DFT results

| Formula | Space group | System | Method | Remark | Result | measured |
|---|---|---|---|---|---|---|
| HfP2O6F2 | P-3m1 | sheet, 1 layer | r2SCAN+D3(BJ)-ATM | - | energy of formation -2.96 eV/atom | - |
| Hf₃Ti₂In₃ | No. 193 | - | PET-OMat-S (machine-learned potential) | - | energy of formation -0.15 eV/atom | - |
| 2H-molybdenum ditelluride | No. 194 | - | DFT (r2SCAN) | - | calculated widest gap near the Fermi level 0.883 eV; calculated gap between filled and empty levels 0.883 eV | band gap 1.0 eV (2H, bulk, indirect) |
| (001)-oriented Ti₂VC₂ surface | No. 12 | 11.0 Å film | hybrid DFT (HSE06) | - | density of states within about 0.2 eV of the Fermi level 0.447 states/eV per atom | - |
| VSn₂Se₆ | No. 12 | 2D sheet, 1 layer | r2SCAN+D3(BJ) | - | cleavage energy 0.33 J/m2 | - |
| Pt6NiZn2 | Fmmm | - | hybrid DFT (HSE06) | doubtful: it includes the strain energy of another functional's geometry | energy of formation -0.36 eV/atom | - |
| LuSbI₆ | No. 5 | selenium replacing iodine (site 3 of 3), 1 in 24 | MACE-MPA-0 (machine-learned potential) | doubtful: it includes the strain energy of another functional's geometry | substitution energy 0.85 eV | - |
| MoCrC₂ | No. 194 | cobalt replacing chromium, 12.5% Co | DFT (r2SCAN) | - | lattice constant a 2.842 Å; lattice constant c 10.78 Å; mean distance from the doped site to its 6 nearest neighbours 2.081 Å; change in volume per atom -0.253 % | - |